Calculated properties

Formula & Space group & Method & Result \\
\hline
CaIn2SnO6 & R3 & r²SCAN shifted to the HSE06 gap & RI (long-wavelength limit) 1.94; ε_inf 3.77; refractive index n (λ = 589 nm) 1.99; Δn(λ → ∞) 0.037; Δn(589 nm) 0.038; constringence 27 \\
BaCaMnTe3 & Cmcm & r²SCAN+rVV10 shifted to the HSE06 gap & RI (long-wavelength limit) 2.54; ε_inf 6.46; refractive index n (λ = 589 nm) 2.82; Δn(λ → ∞) 0.043; Δn(589 nm) 0.116; absorption threshold for vertical transitions at α = 1 μm⁻¹ 2.56 eV \\
RbK₂Tl₃Cl₆ (rubidium potassium thallium chloride) & C2/m & r²SCAN+rVV10 shifted to the HSE06 gap & RI (long-wavelength limit) 1.80; ε_inf 3.24; refractive index n (λ = 589 nm) 1.84; Δn(λ → ∞) 0.006; Δn(589 nm) 0.006; constringence 26 \\
Pb₅ZnGa₆S₁₅ (lead zinc gallium sulfide) & Ama2 & r²SCAN shifted to the HSE06 gap with spin–orbit coupling & RI (long-wavelength limit) 2.68; ε_inf 7.17; refractive index n (λ = 589 nm) 2.95; Δn(λ → ∞) 0.070; Δn(589 nm) 0.116; absorption threshold for vertical transitions at α = 1 μm⁻¹ 2.70 eV \\
KGdP₂O₇·2H₂O & P2₁/c & r²SCAN shifted to the HSE06 gap & RI (long-wavelength limit) 1.55; ε_inf 2.40; refractive index n (λ = 589 nm) 1.56; Δn(λ → ∞) 0.016; Δn(589 nm) 0.016; constringence 81 \\
C₁₀H₂₀Cl₂N₄Pd & P2₁/c & r²SCAN+rVV10 shifted to the HSE06 gap & RI (long-wavelength limit) 1.73; ε_inf 2.99; refractive index n (λ = 589 nm) 1.76; Δn(λ → ∞) 0.176; Δn(589 nm) 0.197; constringence 32 \\
Na₂ZnNiF₆ (sodium zinc nickel fluoride) & P2₁/c & r²SCAN+U shifted to the HSE06 gap & RI (long-wavelength limit) 1.46; ε_inf 2.13; refractive index n (λ = 589 nm) 1.47; Δn(λ → ∞) 0.001; Δn(589 nm) 0.001; constringence 78 \\
ZnSb₂F₈ & C2/m & r²SCAN+rVV10 shifted to the HSE06 gap & RI (long-wavelength limit) 1.69; ε_inf 2.85; refractive index n (λ = 589 nm) 1.71; Δn(λ → ∞) 0.074; Δn(589 nm) 0.080; constringence 37 \\